Computed values

According to PBE, SnGe₂N₄ in Imma ((001) plane strained biaxially by +1.5%, remaining dimensions unchanged) has an elastic strain energy of 6.225 meV per atom and an average in-plane normal stress (+ tensile, − compressive) of 5.897 GPa. At the GFN1-xTB (tight binding) level, Ga₂InAs₃ in Imm2 (-0.5% biaxial strain parallel to (010)) shows an atomic volume of 24.3 A^3/atom.